{"formula": "Ra4Sr3O2(O2)5", "sg": "C2/c", "xc": "HSE06", "volume [Å³ per atom]": 17.4}
{"formula": "Sm3Fe4Ge13", "sg": "P42/mmc", "xc": "r2SCAN", "remark": "4f levels left out", "calculated band gap [eV]": 0.00}